Calculated properties

r2SCAN predicts that the substitutionally Mo-doped Σ5 (210)[001] symmetric tilt GB in fcc Cu (30-site bicrystal (narrowest width 3.6 Å, GBs 12 Å apart) with one Mo per 0.14 nm² of GB, stretched normal to the GB plane at 0 K with the lateral cell vectors frozen) (remark: not checked against measurements; usually a few % past an instability) has an ideal tensile strength (maximum normal stress) of 21.1 GPa.
transition-state theory with Eckart tunneling on r2SCAN-D4//ωB97X-D3(BJ) predicts that the gas-phase protolysis MoHCp(CO)3 + HCOOH → Mo(HCOO)Cp(CO)3 + H2 (remark: the same calculation in ωB97M-V missed its lab check on rates) has a log10 of the high-pressure-limit rate constant (cm³ molecule⁻¹ s⁻¹) at 100 °C of -37.5, a log10 of the high-pressure-limit rate constant (cm³ molecule⁻¹ s⁻¹) at 200 °C of -32.6, a log10 of the high-pressure-limit rate constant (cm³ molecule⁻¹ s⁻¹) at 300 °C of -29.3 and a log10 of the high-pressure-limit rate constant (cm³ molecule⁻¹ s⁻¹) at 400 °C of -27.0.
rev-vdW-DF2 gives WCl6 adsorbed on Si-terminated tetragonal WSi2(112) precovered with 6.4 Cl per nm² (1.24 nm² cell) (remark: this method missed its lab check on clean surfaces; the surface itself rearranges; it may split as it lands; a ligand has nearly left the adsorbed molecule; an adsorbed state may be short-lived; the layer has a lower arrangement that the search missed; may include a further rebuilding of the surface) a ΔE$_{ads}$ relative to the clean surface (positive = weaker adsorption) of 1.58 eV.
rev-vdW-DF2 gives the band of the rock of NH2 bonded to Si (the 2nd highest in wavenumber of 3 such; one mode per cell) at the reacting site after the step N-HfCl(NH2)2* + NH3 → N-Hf(NH2)3* + HCl (earlier: HfCl4 binds at N-H and loses Cl as HCl, then NH3 replaces the grafted group's Cl with NH2, releasing HCl (twice)) on β-Si3N4(0001) with 6.0 NH2 and 6.0 NH per nm² (1.5 nm² cell) (remark: not checked against measurements; the product may have lower forms) a per-cell infrared absorption intensity for light polarized normal to the surface of 2.1 km/mol.
r2SCAN gives a Ga atom (bonded to 5 O at 1.86 to 1.98 Å) (the higher in coupling of 2 such) in amorphous In-Ga oxide (In:Ga = 1:5) (defect-free, quenched sample 7) (remark: such values missed their lab check; a learned potential made the glass) a nuclear quadrupole coupling constant C_Q of ⁷¹Ga of -13.6 MHz and an EFG asymmetry parameter η of 0.84.
r2SCAN+rVV10 predicts that the reaction Se-Se + CH3OH → Se-OCH3 + H-Se of one molecule with one Se-Se bond in GeSe$_{2}$ with an amorphous structure (at one 2.31 Å bond picked for a low product, with the attacked Se bonded to 1 Se and 1 Ge, and the leaving Se to 1 Se and 1 Ge at an angle of 108° to the bond) (remark: this method missed its lab check on reaction energies; a learned potential made the glass) has a reaction free energy (25 °C, 1 bar of each gas) of 1.11 eV, a reaction free energy (400 °C, 1 bar of each gas) of 1.71 eV and a reaction free energy (900 °C, 1 bar of each gas) of 2.45 eV.
RPBE gives lattice diffusion of N in fcc Ag (remark: the same calculation in r2SCAN missed its lab check) an activation energy for interstitial N migration of 0.50 eV.
r2SCAN+rVV10 on rev-vdW-DF2 geometries gives an ordered monolayer of the carboxylic acid C7HF5O2 (R-COOH → RCOO* + H*, R = pentafluorophenyl, H* on a surface anion) on bare anatase TiO2(101) (2.07 molecules per nm², 2 per cell) (remark: not checked against measurements) a SAM formation energy per molecule vs the unfunctionalized surface and gas-phase precursor (negative if exothermic) of -1.90 eV.
rev-vdW-DF2 gives N on NbSi$_{2}$(10$\bar{1}$2), Si-terminated and precovered with 5.9 N adatoms/nm² (A = 1.53 nm²) (remark: the surface itself rearranges; the layer rearranges into a lower form than its reference) a net adsorbate charge (Bader partitioning of the electron density) of -2.04 e, an adsorption-induced work function shift Δφ of 0.04 eV and a highest unscaled harmonic adsorbate frequency ω$_{max}$ of 812 cm-1.
CCSD(T)//ωB97X-D3(BJ) gives the gas-phase proton-transfer reaction NiCl$_{2}$ + PH$_{3}$ → Ni(PH$_{2}$)Cl + HCl (remark: the same calculation in ωB97M-V missed its lab check on transition metals' reaction enthalpies; a large T1 diagnostic) an enthalpy of reaction at 298 K of 98.3 kJ mol⁻¹.
r2SCAN+rVV10//rev-vdW-DF2 predicts that loss of N(CH$_{3}$)$_{2}$ from adsorbed Al(N(CH$_{3}$)$_{2}$)I2, giving AlI$_{2}$* + N(CH$_{3}$)$_{2}$* on Al-terminated D023-ZrAl$_{3}$(110) (remark: this method puts whole depositions too far uphill) has an energy of reaction with all species adsorbed separately of -0.13 eV.
transition-state theory on r2SCAN+rVV10 gives the ligand transfer O* + SOCl2 → O-SOCl* + Cl*, which hands Cl to a top Sc atom (originally bonded to 5 O) on bare bixbyite Sc$_{2}$O$_{3}$(111) surface (cell area 1.67 nm²) (remark: not checked against measurements; the ligand ends on another atom) a log10 of the pseudo-first-order rate constant in s⁻¹ per free site, from the gas at 1 Torr and 250 °C of 4.5, a log10 of the pseudo-first-order rate constant in s⁻¹ per free site, from the gas at 1 Torr and 350 °C of 3.9, a log10 k (k in s⁻¹) at 150 °C, starting from the adsorbed state of 6.1, a log10 k (k in s⁻¹) at 250 °C, starting from the adsorbed state of 7.3 and a log10 k (k in s⁻¹) at 350 °C, starting from the adsorbed state of 8.2.